Calculated properties

a shorted capacitor of polar (Pca21) ZrO2 (001) between Mo(110) electrodes (8 cation planes thick, bcc Mo strained to fit the film, abrupt single-domain model, polarization counted from cubic fluorite, with 1/2 O added for each outermost cation at its top interface, polarized toward the top interface) was studied in LDA on r2SCAN+rVV10 geometries (remark: not checked against measurements; includes any change in the interface's reconstruction), where its energy relative to the stoichiometric interface (O$_2$ reference at 0 K, uncorrected) equals -4.62 eV per O added.
Within r2SCAN+rVV10, a short-circuited Ru(0001)/ZrO$_2$(111)/Ru(0001) capacitor with a polar Pca2_1 film (6 cation planes thick, hcp Ru strained to fit the film, abrupt single-domain model, polarization counted from cubic fluorite, with 1 O added for each outermost cation at its top interface, polarized away from the top interface) (remark: not checked against measurements; includes any change in the interface's reconstruction) is found to have an energy relative to the stoichiometric interface (O$_2$ reference at 0 K, uncorrected) of -2.35 eV per O added.
a wurtzite Al$_{0.67}$Sc$_{0.33}$N(0001) capacitor with short-circuited Mo(110) electrodes (8 cation planes thick, ordered alloy with zigzag chains of the rarer cation, bcc Mo strained to fit the film, single domain, with 1/3 O added for each outermost cation at its top interface, polarized away from the top interface) was studied in LDA on r2SCAN+rVV10 geometries (remark: not checked against measurements; an interface reacted; includes any change in the interface's reconstruction), where its energy relative to the stoichiometric interface (O$_2$ reference at 0 K, uncorrected) equals -3.71 eV per O added.
Within PBEsol on r2SCAN+rVV10 geometries, a short-circuited RuO$_2$(100)/Hf$_{0.5}$Zr$_{0.5}$O$_2$(001)/RuO$_2$(100) capacitor with a polar Pca2_1 film and O-terminated electrodes (8 cation planes thick, ordered alloy, rutile RuO2 strained to fit the film, abrupt single-domain model, polarization counted from cubic fluorite, with 1/2 O added for each outermost cation at its top interface, polarized away from the top interface) (remark: not checked against measurements; the film became distorted at an interface; the reference film became distorted at an interface; includes any change in the interface's reconstruction) is found to have an energy relative to the stoichiometric interface (O$_2$ reference at 0 K, uncorrected) of 0.53 eV per O added.